Computed values

compound, symmetry, system, functional, binding energy of the lowest direct exciton [eV], energy of the lowest bright exciton [eV], refractive index at 589 nm with excitons
VLi2KO4, "I-42m, no. 121", pressurized to 2.5 GPa, HSE06+BSE, 2.467, 3.570, 1.927